{"compound": "rhombohedral KBiHf2O6", "space_group": "R3", "method": "MVS", "remark": "doubtful", "m_e* [m_0]": 0.59}